Calculated properties

Task: estimate the optB88-vdW result for monoclinic SnWMoSe6 in Cm.
Answer: volume 23 Å³/atom